{"compound": "BixSb1−xO2 (x = 0.5)", "space_group": "C2/c, #15", "system": "random solid solution", "method": "HSE", "calculated band gap with SOC [eV]": 2.18}
{"compound": "ilmenite-type MgGeO3", "space_group": "R-3", "system": "Li on Mg's site", "method": "r2SCAN with HSE06 band edges", "remark": "further charges may be stable", "full width at half maximum of the emission band at 300 K for electron capture at charge 0 [eV]": 0.73}
{"compound": "Ca2Ge7O16", "space_group": "P-4b2, #117", "system": "V_Ca center", "method": "r2SCAN with HSE06 band edges", "remark": "further charges may be stable", "ε(2-/-) − Ev [eV]": 2.01, "Ec − ε(2-/-) [eV]": 3.04}
{"compound": "monoclinic HfO2", "space_group": "P21/c", "system": "Al on Hf's site next to F on O's site", "method": "PBE0", "remark": "the host may rearrange around Al_Hf–F_O(+2); the host may rearrange around Al_Hf(+1)", "Eb (positive = bound) for (Al_Hf-F_O)^{2+} from Al_Hf^{+} + F_O^{+} [eV]": -0.03}
{"compound": "BaNi2Si", "space_group": "Pmmn, #59", "system": "single gallium impurity atom", "method": "r²SCAN", "remark": "it replaces Si; with a chemical potential of -1.82 eV for the replaced atom", "solution energy relative to the elemental solute [eV]": -1.17}
{"compound": "(001)-oriented MoO7SeZn2 surface", "space_group": "P21, #4", "system": "top layer ZnO, then O, from the bulk band edges", "method": "HSE", "ionisation energy [eV]": 8.70}
{"compound": "(001)-oriented AgO4PdRh surface", "space_group": "Imma, #74", "system": "top layer Ag, then 2 O", "method": "r²SCAN", "E_vac − EF [eV]": 5.14}
{"compound": "ordered CdTe0.75Se0.25", "space_group": "P-43m, #215", "system": "V_Cd center, growth conditions most conducive to defect formation", "method": "r2SCAN+rVV10 with HSE06 band edges", "formation energy (EF = Eg/2) [eV]": 1.44}